Calculated properties

Compound; Space group; Theory; Energy of formation [eV per atom]
CuTe3TiTl; P2_1/m, no. 11; r2SCAN+rVV10; -0.55
EuRh2P2; I4/mmm; DFT (r2SCAN); -1.09